Formula; Case; Functional; Remark; Substrate work function before coating [eV]
bare Cu(111); ordered monolayer of the phosphonic acid C6H2F5O3P (R-PO(OH)2 → RPO3H* + ½ H2, R = pentafluorophenyl), 3.64 molecules per nm², 2 per cell; optB88-vdW on rev-vdW-DF2 geometries; "not checked against measurements; noisy by about 0.05 eV"; 5.06